crystal, space group, method, magnetisation μ_0M [T], spin polarization at E_F [%]
tetragonal NiMg3Y4, P4/mmm, DFT-r2SCAN, 0.027, 18